Calculated properties

Calculations on Ca$_{7}$Cu$_{17}$O$_{24}$ (calcium copper oxide) in Pmm2, #25 with r²SCAN+U yield an energy above hull of 39 meV/atom and a density of 5.13 g/cm³.